DFT results

A boron-for-carbon substitution (site 1 of 3) in AlW₂Ti₂C₃ (P6₃mc, #186) (16.7% B-doped) was studied in OFR2, where its N(E) within ~0.4 eV of E_F equals 0.260 states/eV per atom.
ScPt2Ag (I4/mmm) was studied in vdW-DF-C09, where its N(E) within ~0.4 eV of E_F equals 0.359 states/eV per atom.
Pt₂NiCoFe₂ (Amm2, #38) was studied in PBEsol, where its N(E) within ~0.4 eV of E_F equals 0.716 states/eV per atom, its spin polarization near E_F equals -48.92 %, its largest single-site spin moment (m_max) equals 2.914 μB and its alloy formation enthalpy from the P63/mmc parent compounds FeCoPt and FeNiPt equals -3.664 meV per atom.
Within r2SCAN, Pd₄Pt₂Y₂B (I4/mmm, #139) is found to have a N(E) within ~0.4 eV of E_F of 0.342 states/eV per atom.
Within optB88-vdW, Ti substituting for Hf in YHfGe (P4/nmm) (1 in 8) is found to have a N(E) within ~0.4 eV of E_F of 0.813 states/eV per atom.
Within PBEsol, a strontium-for-barium substitution (12-fold site) in Sc₃Ba₄O₁₀ (I4/mmm, #139) (sublattice concentration 1/8) is found to have a N(E) within ~0.4 eV of E_F of 0.942 states/eV per atom.
Within LDA, the neutral carbon interstitial in Cr₃Mo₅N₈ (Pmm2, #25) (32-atom host supercell) is found to have a N(E) within ~0.4 eV of E_F of 0.516 states/eV per atom.
TiAl2 (I41/amd) was studied in SOGGA, where its N(E) within ~0.4 eV of E_F equals 0.453 states/eV per atom.